DFT results

| compound | space group | system | functional | electron affinity [eV] |
|---|---|---|---|---|
| ordered AgInSe₀.₅S₁.₅(1 1 0) slab | C2 | S-terminated, with In beneath, from the bulk band edges | HSE06 | 5.07 |